First-principles data

| formula | symmetry | functional | average on-site harmonic force constant for mercury [N/m] | average on-site harmonic force constant for arsenic [N/m] | average on-site harmonic force constant for phosphorus [N/m] |
|---|---|---|---|---|---|
| HgAsP | C2 | r2SCAN+rVV10 | 50 | 118 | 146 |